## Ca2MgSn (Fm-3m)
r2SCAN meta-GGA results
unscreened intraband plasma energy: 2.98 eV
lowest plasmon energy: 11.29 eV
percentage of solar radiation absorbed by an opaque slab: 42 %
luminous transmittance T_lum for a 10 nm thin film: 21 %
mean ε2 over 800–2500 nm (interband only, no Drude term): 29

## monoclinic Ag2 Ni2 O6 Pt1 (No. 12)
r²SCAN+U results
Js: 0.18 T
spin polarization at the Fermi level: 100 %

## rhombohedral Mg2 S8 Sc3 V1 (No. 166)
r2SCAN meta-GGA results
formation energy relative to the convex hull: 25 meV per atom
cohesion energy: 4.99 eV/atom
calculated density: 2.77 g/cm3

## orthorhombic Li1 S4 Sb1 Zr1 (No. 74)
HSE06 hybrid DFT results
theoretical smallest valence-to-conduction band separation at the same k-point: 1.05 eV
theoretical band-gap energy (incl. SOC): 0.97 eV
theoretical smallest same-k valence-to-conduction gap with SOC: 1.05 eV